DFT results

Within DFT (PBEsol), ILaNiO₆ [P312, #149] (remark: without LO-TO splitting) is found to have a highest Γ-point phonon frequency of 674 cm^-1. CaClO₂Y [C2/m, #12] was studied in DFT (PBEsol) (remark: without LO-TO splitting), where its highest Γ-point phonon frequency equals 539 cm^-1. Within EAM (force field), Au5Cu2 [C2/c] (remark: without LO-TO splitting) is found to have a highest Γ-point phonon frequency of 186 cm^-1. CaPRh [P2₁3, #198] was studied in SevenNet-0 (machine-learned potential) (remark: without LO-TO splitting), where its highest Γ-point phonon frequency equals 338 cm^-1. AgCd₂GaO₄ [I4̄2m, #121] was studied in DFT (PBEsol) (remark: without LO-TO splitting), where its highest Γ-point phonon frequency equals 621 cm^-1. Within DFT (PBEsol), AuH₂Li [R3̄m, #166] (remark: without LO-TO splitting) is found to have a highest Γ-point phonon frequency of 2000 cm^-1. Within PET-OMAD-S (machine-learned potential), Hf₃Pd₂Zr [P4mm, #99] (remark: without LO-TO splitting) is found to have a highest Γ-point phonon frequency of 191 cm^-1. Within DFT (PBEsol), MgRh₂Ta [I4/mmm, #139] (remark: without LO-TO splitting) is found to have a highest Γ-point phonon frequency of 330 cm^-1. Sc4C2SbTe [P-6m2] was studied in PET-MAD-S 1.6 (machine-learned potential) (remark: without LO-TO splitting), where its highest Γ-point phonon frequency equals 511 cm^-1. Within PET-OMat-S+D3(BJ) (machine-learned potential), CdSiSb2 [I-42d] (remark: without LO-TO splitting) is found to have a highest Γ-point phonon frequency of 333 cm^-1. Sc2ZrCo3 [P4/mmm] was studied in SevenNet-0 (machine-learned potential) (remark: without LO-TO splitting), where its highest Γ-point phonon frequency equals 231 cm^-1. Sb₄Se₃Te₃ [Immm, #71] was studied in PET-OMAD-S (machine-learned potential) (remark: without LO-TO splitting), where its highest Γ-point phonon frequency equals 153 cm^-1. Within DFT (PBEsol), C₃Hf₂Zr₂ [P1̄, #2] (remark: doubtful: it relaxed to a cell whose proportions differ from the given one's by over 8%; without LO-TO splitting) is found to have a highest Γ-point phonon frequency of 637 cm^-1. CoRh₅ [P3̄m1, #164] was studied in DFT (PBEsol) (remark: without LO-TO splitting), where its highest Γ-point phonon frequency equals 274 cm^-1. Rh₆Ti₅V [Immm, #71] was studied in PET-OMat-S (machine-learned potential) (remark: without LO-TO splitting), where its highest Γ-point phonon frequency equals 292 cm^-1. GeHf₂Mn₃ [P6₃/mmc, #194] was studied in r2SCAN meta-GGA (remark: doubtful; without LO-TO splitting), where its highest Γ-point phonon frequency equals 345 cm^-1. Nb2Co7 [C2/m] was studied in PET-OMat-S (machine-learned potential) (remark: doubtful; without LO-TO splitting), where its highest Γ-point phonon frequency equals 381 cm^-1. Ag₂ClF₂ [Fddd, #70] was studied in SevenNet-l3i5 (machine-learned potential) (remark: without LO-TO splitting), where its highest Γ-point phonon frequency equals 303 cm^-1. Within DFT (PBEsol), AgCu₃ [R3̄m, #166] (remark: without LO-TO splitting) is found to have a highest Γ-point phonon frequency of 260 cm^-1. Within PET-OMAD-S (machine-learned potential), Sc2PdCu [P4/mmm] (remark: without LO-TO splitting) is found to have a highest Γ-point phonon frequency of 259 cm^-1. Within DFT (PBEsol), LaFeIrSi2 [I-4m2] (remark: without LO-TO splitting) is found to have a highest Γ-point phonon frequency of 419 cm^-1. Within PET-MAD-S 1.6 (machine-learned potential), AuGa₂RhSr [P4/nmm, #129] (remark: without LO-TO splitting) is found to have a highest Γ-point phonon frequency of 235 cm^-1. Within PET-MAD-S 1.6 (machine-learned potential), Ba₃Ge₂Zn₄ [C2/m, #12] (remark: without LO-TO splitting) is found to have a highest Γ-point phonon frequency of 175 cm^-1. Within EAM (force field), Ag₇Cu₃ [P4/mmm, #123] (remark: without LO-TO splitting) is found to have a highest Γ-point phonon frequency of 232 cm^-1.